Computed values

r2SCAN ΔSCF on r2SCAN+rVV10 geometries run on OH-terminated amorphous SiO₂ (4.1 OH nm⁻²), Si atom (in Cl3Si2; bonded to Si, and to 3 O of the surface) of the adsorbed product of the step O-H* + (O)2Si(SiCl3)Cl* → (O)3Si(SiCl3)* + HCl (earlier: Si2Cl6 binds at O-H and loses Cl as HCl, then the grafted group loses Cl as HCl to another O-H; SiCl3 = trichlorosilyl), θ = 0.69 nm⁻² (remark: not checked against measurements; one small patch, and a learned potential made the glass; the surface is metastable, as it has a lower form; the product may have lower forms) finished: Si 2p3/2 XPS chemical shift referenced to the Si atom bonded to Si and 3 Cl in the free Si₂Cl₆ molecule = -0.43 eV, Si 2p3/2 BE shift due to initial-state effects (ref. Si bound to 3 Cl and Si in Si₂Cl₆ vapour) = -0.15 eV, relaxation contribution to the Si 2p3/2 chemical shift, referenced to silicon bonded to 3 Cl and one Si in the free Si₂Cl₆ molecule = -0.28 eV